Simulation summary

formula  symmetry  system  theory  remark  result
CdI2-type zirconium ditelluride  -  [11-20] axis strained uniaxially by -1%  DFT (PBEsol)  -  N(E) within ~0.2 eV of E_F 0.332 states/eV per atom; ⟨v_F⟩ 4.535 10⁵ m/s
Ta2NbZrGe2  P4mm, tetragonal  -  DFT (PBEsol)  -  N(E) within ~0.2 eV of E_F 0.437 states/eV per atom
RuH3  Pm-3m  on the lattice of FeH3  rMS-RPBEl  -  N(E) within ~0.2 eV of E_F 0.240 states/eV per atom; ⟨v_F⟩ 7.780 10⁵ m/s
Sn4Co2Ag  R-3m, rhombohedral  -  DFT (PBEsol)  doubtful  N(E) within ~0.2 eV of E_F 0.548 states/eV per atom
ScSbRu2O6  C2/m, monoclinic  -  mBEEF  -  N(E) within ~0.2 eV of E_F 0.568 states/eV per atom
VSCl  C2/m  -2.4% uniaxial strain along [010], other dimensions held  r2SCAN+D3(BJ)  doubtful: the average over energy may be far from the value at the Fermi level itself, and can even change the other way  N(E) within ~0.2 eV of E_F 0.623 states/eV per atom
Rh5MgAl4  P4/mmm  -  DFT (PBEsol)  -  N(E) within ~0.2 eV of E_F 0.182 states/eV per atom; VRH shear modulus G 110.8 GPa; polycrystalline Young's modulus (Hill) 277.7 GPa; second-order elastic constant C11 341.0 GPa; second-order elastic constant C12 119.4 GPa; second-order elastic constant C13 113.2 GPa
MoV8Nb  C2/m, monoclinic  -  r2SCAN meta-GGA  -  N(E) within ~0.2 eV of E_F 1.346 states/eV per atom
Pd3Sb  Pm-3m, cubic  -  r2SCAN meta-GGA  -  N(E) within ~0.2 eV of E_F 0.757 states/eV per atom; ⟨v_F⟩ 3.828 10⁵ m/s; VRH shear modulus G 37.91 GPa; polycrystalline Young's modulus (Hill) 105.4 GPa; second-order elastic constant C11 205.6 GPa; second-order elastic constant C12 137.7 GPa
Ta2SnS2Se4  P3m1, trigonal  -  TM  -  N(E) within ~0.2 eV of E_F 0.541 states/eV per atom
Sn2NbSe6  C2/m, monoclinic  pressurized to 1 GPa  rev-vdW-DF2  -  N(E) within ~0.2 eV of E_F 0.295 states/eV per atom
ordered SnS1.5Te0.5  P3m1, trigonal  [1-100] axis strained uniaxially by -1.5%  SCAN  -  N(E) within ~0.2 eV of E_F 0.249 states/eV per atom
AlPt  P63/mmc, hexagonal  -  LAK  -  N(E) within ~0.2 eV of E_F 0.235 states/eV per atom; ⟨v_F⟩ 10.43 10⁵ m/s
AlCu2Nb  Fm-3m, cubic  -  vdW-DF-C09  -  N(E) within ~0.2 eV of E_F 0.735 states/eV per atom; ⟨v_F⟩ 2.976 10⁵ m/s
Ca2Au2AsSb  P3m1  +3% biaxial strain in the (0001) plane, other dimensions held  r2SCAN meta-GGA  -  N(E) within ~0.2 eV of E_F 0.077 states/eV per atom; average in-plane stress (σ_xx + σ_yy)/2 (tensile > 0) 5.695 GPa
CoMn5  Pmmm, orthorhombic  -  DFT (PBEsol)  -  N(E) within ~0.2 eV of E_F 1.023 states/eV per atom
Zn3Pd2  P-3m1, trigonal  +3% (0001) biaxial strain, out-of-plane dimension fixed  LDA (VWN)  -  N(E) within ~0.2 eV of E_F 0.368 states/eV per atom
PbPt7  Fm-3m, cubic  -  DFT-LDA  -  N(E) within ~0.2 eV of E_F 1.177 states/eV per atom
Li2CaAg2Bi2  R-3m  -  r2SCAN meta-GGA  -  N(E) within ~0.2 eV of E_F 0.141 states/eV per atom
hafnium silicon telluride (HfSiTe)  P4/nmm, tetragonal  -  DFT (PBEsol)  -  N(E) within ~0.2 eV of E_F 0.192 states/eV per atom; VRH shear modulus G 45.95 GPa; polycrystalline Young's modulus (Hill) 108.8 GPa; second-order elastic constant C11 196.7 GPa; second-order elastic constant C12 53.04 GPa; second-order elastic constant C13 42.10 GPa
FeLa2O4  I4/mmm, tetragonal  -  r2SCAN meta-GGA  -  N(E) within ~0.2 eV of E_F 0.256 states/eV per atom; spin polarization near E_F -58.62 %; largest local spin magnetic moment μ_spin 3.367 μ_B
CrCo2Ge  P4/mmm  +1.6% biaxial strain in the (110) plane  DFT (PBEsol)  -  N(E) within ~0.2 eV of E_F 0.531 states/eV per atom; ⟨v_F⟩ 2.250 10⁵ m/s; spin polarization near E_F 85.02 %; largest local spin magnetic moment μ_spin 1.962 μ_B; energy relative to the unstrained structure 4.581 meV atom⁻¹; average in-plane stress (σ_xx + σ_yy)/2 (tensile > 0) 4.137 GPa
PtRb4As2  R-3m, rhombohedral  pressurized to 6 GPa  r2SCAN meta-GGA  -  N(E) within ~0.2 eV of E_F 0.887 states/eV per atom
In2Zr6N  P4/mmm, tetragonal  -  BEEF-vdW  -  N(E) within ~0.2 eV of E_F 1.021 states/eV per atom